Calculated properties

Calculations on an O atom (in C2H3O2; bonded to C; accepting an H bond from O) of reacted acetic acid (split into C2H3O2 (on Al) and H (on O)) on clean amorphous Al2O3 surface (θ = 0.90 nm⁻²) with r2SCAN+rVV10 (remark: one small patch, and a learned potential made the glass; other products may be lower) yield a bond length O-C of 1.23 Å, a hydrogen-bond length from H to its acceptor (accepted from O) of 1.58 Å and a height above the adsorbate-free surface's top heavy atom of 2.5 Å.
With r2SCAN+rVV10, we obtain for an O atom (bonded to C and Al, and to Zr of the surface) of intact adsorbed AlMe2(OiPr) on clean m-ZrO2(-111) (θ = 0.75 nm⁻²) a bond length O-C of 1.44 Å, a bond length O-Al of 1.83 Å, a bond length O-Zr (to the surface) of 2.18 Å and a height above the adsorbate-free surface's top heavy atom of 0.9 Å.
With r2SCAN+rVV10, we obtain for an O atom (bonded to C; one of 2 alike) of intact adsorbed Mo(CO)6 on clean (10-10) surface of AlN (θ = 1.08 nm⁻²) (remark: a bond of the surface opens) a bond length O-C of 1.14 Å and a height above the adsorbate-free surface's top heavy atom of 5.3 Å.
Calculations on an O atom (bonded to C; accepting an H bond from O) of intact adsorbed hexafluoroacetylacetone (enol) on clean (111) surface of Cu2O (θ = 0.81 nm⁻²) with r2SCAN+rVV10 (remark: another termination may be more stable; the surface is metastable, as it has a lower form; includes a rearrangement of the slab; at best metastable, as a reacted form is lower) yield a bond length O-C of 1.24 Å, a hydrogen-bond length from H to its acceptor (accepted from O) of 1.61 Å and a height above the adsorbate-free surface's top heavy atom of 2.1 Å.
Calculations on an O atom (in C11H10Co2O5; bonded to C, and to Hf of the surface; one of 2 alike) of the adsorbed product of the step CCTBA → CO* + C11H10Co2O5* (CCTBA dissociates at its Co-C bond) on bare monoclinic HfO2(-111) (coverage 0.76 per nm²) with r2SCAN+rVV10 (remark: the product may have lower forms) yield a bond length O-C of 1.16 Å, a bond length O-Hf (to the surface) of 2.39 Å and a height above the adsorbate-free surface's top heavy atom of 1.0 Å.